DFT results

Within LAK on r2SCAN geometries, a Ga atom (bonded to 4 O; 2.67 Å from the defect) at interstitial H (charge -1; as a hydroxyl; nearest metals In at 2.6 Å, Ga at 2.7 Å, In at 2.8 Å, Ga at 2.8 Å and In at 2.8 Å) in amorphous In-Ga-Zn oxide (In:Ga:Zn = 2:2:1) (remark: such values missed their lab check; a learned potential made the glass; metals trap two of the electrons, and in HSE06 such forms are almost never as stable as charge +1; includes a lasting rearrangement of the glass) is found to have a ⁷¹Ga QCC (C_Q) of 15.2 MHz.

P bound to the C vacancy in WC (space group #187) (P next to 6 W and 8 C, including the vacancy's formation, P taken from P2 gas, removed C referred to the pure element) was studied in PBEsol on rescaled r2SCAN geometries (remark: not checked against measurements), where its E_sol (no ZPE) equals -0.07 eV and its solution energy including r2SCAN zero-point energy equals 0.00 eV.

polar o-Hf0.75Zr0.25O2 with 3.12% of the cations replaced by Sr and 1.56% of the O sites left vacant as compensation (stress-free, one quasi-random Hf23Zr8SrO63 cell, uniform polarization reversal with the polar and spacer layers swapping roles) was studied in HSE06 on r2SCAN+rVV10 geometries (remark: not checked against measurements; may be too low, as this method's own top may lie elsewhere; another path to the same state is lower), where its barrier height for polarization switching equals 55.3 meV per formula unit.

Within rev-vdW-DF2//r2SCAN+rVV10, the ligand transfer F* + SnCl4 → Cl* + SnFCl3, which hands Cl to a top In atom (originally bonded to 6 F) on InF3(01-12) slab (1.17 nm² cell) (remark: not checked against measurements) is found to have a lowest bound-state energy found, referenced to the separated reactants of -1.37 eV and a ΔE_rxn from the most strongly bound state found to the separated products of 1.35 eV.